Simulation summary

Calculations on gaseous AsMe3 (name: trimethylarsine) with binary-encounter-Bethe (BEB) theory on Hartree-Fock orbitals with an ωB97M-V threshold (remark: not checked against measurements) yield a maximum total electron-impact ionization cross section of 13.0 Å² and a position of the maximum in the electron ionisation cross-section of 68 eV.
With r2SCAN+rVV10//rev-vdW-DF2, we obtain for the reaction Mo(N(CH3)2)4* + H* → Mo(N(CH3)2)3* + HN(CH3)2* on Mo(110) (remark: this method puts whole depositions too far uphill) a ΔE of reaction with adsorbates at infinite separation of -0.75 eV.
With r2SCAN+rVV10, we obtain for one CH4 molecule in compacted amorphous SiO2 (static geometry at the minimum-energy site of one simulation cell, centre 2.68 Å from the closest atom of the guest-free glass, closest contact H···O = 2.35 Å) (remark: the glass is a bond-switching model) a 13th highest harmonic normal-mode frequency of the gas species with the glass network fixed of 220 1/cm, a 14th highest harmonic normal-mode frequency of the gas species with the glass network fixed of 210 1/cm and a 15th highest harmonic normal-mode frequency of the gas species with the glass network fixed of 110 1/cm.
Calculations on the gas-phase ion-pair formation e⁻ + BMe2(NEtMe) → BMe2⁻ + NEtMe⁺ (rearranged) + e⁻ with PBE0-D3(BJ)//ωB97X-D3(BJ) (remark: not checked against measurements) yield a thermochemical threshold at 0 K of 10.44 eV.
Calculations on monoclinic P21/c HfO2 doped with 9.38% Si on the cation sites (fully relaxed Hf29Si3O64 supercell, one special quasi-random structure) with r2SCAN+rVV10 (remark: the monoclinic phase is strongly distorted) yield a mean static dielectric constant at fixed strain of 18.4, a smallest principal component of the clamped static dielectric tensor of 15.3, a middle principal static relative permittivity at fixed strain of 18.5 and a highest principal component of the static clamped-strain permittivity of 21.2.
Calculations on an O atom (bonded to 2 In and 1 Ga at 1.89 to 2.11 Å) in In-Ga-Zn oxide (amorphous, 2:1:1 metal atomic ratio) (pristine structure from quench run 6) with r2SCAN with semicore states (remark: such values missed their lab check; a learned potential made the glass) yield a ¹⁷O quadrupolar coupling constant C_Q of 3.94 MHz.
Calculations on PF3 on Al/Ni-terminated NiAl(110) with 4.9 preadsorbed Al(CH3) per nm² (1.64 nm² surface supercell) with RPBE//rev-vdW-DF2 (remark: the same calculation in rev-vdW-DF2 missed its lab check on clean surfaces) yield an adsorption energy (negative values indicate binding) of -0.26 eV.
Calculations on Ti at the Σ5 (001) twist grain boundary in fcc Rh (one solute atom per 0.72 nm²) with GGA-PBEsol (remark: the same calculation in r2SCAN missed its lab check) yield a ΔE_seg for the most stable segregation site, bulk Rh substitutional reference (negative = attractive) of -0.16 eV.
With r2SCAN+rVV10 on r2SCAN geometries, we obtain for an interstitial Tl atom in amorphous hydrogenated silicon carbonitride, a-SiCN:H, containing 39 at.% H (q = 0, average of the lowest-energy sites of the cells) (remark: not checked against measurements; the glass is a bond-switching model) an E_sol (ref. bulk Tl) of 1.33 eV and a solution energy relative to a free Tl atom of -1.02 eV.
With r2SCAN+rVV10, we obtain for one Sn atom on free-standing monolayer h-BN with a six-atom hole (one ring) whose 6 rim atoms each carry one H (remark: not checked against measurements; assumes that the spin changes freely) an energy barrier for passing through the monolayer from the landing site of 1.10 eV.
Calculations on O migration toward the interior of θ-CuAl2 at its Al-terminated (001) surface (1.4 O/nm², most stable site at depth ≤ 2.15 Å → most stable site at 2.15–5 Å depth) with BEEF-vdW on rescaled rev-vdW-DF2 geometries (remark: not checked against measurements) yield an overall classical barrier height (ZPE excluded) of 1.09 eV.
With RPBE//r2SCAN+rVV10, we obtain for 4H-SiC(0001), with one H on each top Si atom, after adsorbing 6.1 O per nm² (surface unit cell of 0.98 nm²) (remark: a rebuilt layer, which a real surface needn't reach; on the hexagonally stacked one of this polytype's two terraces; r2SCAN+rVV10 missed its lab check on level shifts; this coverage is unstable against its neighbours, or a lower structure was missed) a shift of the vacuum level from the unmodified surface, relative to the potential deep in the slab of -2.06 eV.
Calculations on the gas-phase dissociative ionization e⁻ + Hguan → guan + H⁺ + 2 e⁻ (parent molecule: N,N'-diisopropyl-N'',N''-dimethylguanidine, guan: the neutral radical of the N,N'-diisopropyl-2-dimethylamidoguanidinato ligand) with B2GP-PLYP-D3(BJ)//ωB97X-D3(BJ) (remark: this method's mean absolute error is over its lab check's limit) yield a thermochemical threshold at 0 K of 17.73 eV.
Calculations on a Zn atom (bonded to 3 O and 1 H; to 4 O without the defect; 1.97 Å from the defect) at an O vacancy holding two H (charge +2; as one H on metal and a hydroxyl; the missing O was bonded to 2 In, 1 Ga and 1 Zn; nearest metals Ga at 1.9 Å, Zn at 2.1 Å, In at 2.3 Å, In at 2.5 Å and Zn at 3.3 Å) in amorphous InGaZnO4 generated with a cooling rate of 3 K/ps with r2SCAN meta-GGA (remark: not checked against measurements; a learned potential made the glass; without the cell's charged background, about 0.2 eV higher per unit of positive charge; with the core hole its sign may differ) yield a Zn 1s binding energy shift in the initial-state approximation, relative to the Zn mean in the pristine film of 1.15 eV and an initial-state Zn 1s core-level shift (CLS) from the same atom's binding energy in the pristine structure of 1.03 eV.
With r2SCAN+rVV10, we obtain for RuO4 adsorbed on a full inhibitor layer of butanethiol (bound by BuSH → C4H9S* + ½ H2; 6.1 per nm²) on bare Cu(111) slab (1.48 nm² surface unit cell) (remark: not checked against measurements; the adsorbed precursor is ionized, so this holds only at about one per cell) an adsorption energy for molecular (undissociated) adsorption, negative if favorable of -0.90 eV.
With r2SCAN molecular dynamics, we obtain for one impact of a neutral 14.3 eV Xe atom on bare (111) face of Pt (θi = 45° from the normal, impact parameters b1 = 1.84 Å and b2 = 1.91 Å (both top-layer Pt), Ts = 0 K, depth = 0 at the topmost host atom, negative above) (remark: one trajectory, not a mean) a nearest-neighbor distance of the projectile at t = 1.3 fs of 4.45 Å, a nearest-neighbor distance of the projectile at t = 16.5 fs of 3.98 Å, a nearest-neighbor distance of the projectile at t = 30.6 fs of 3.60 Å, a nearest-neighbor distance of the projectile at t = 44.8 fs of 3.11 Å, a nearest-neighbor distance of the projectile at t = 59 fs of 2.62 Å and a nearest-neighbor distance of the projectile at t = 73.8 fs of 2.25 Å.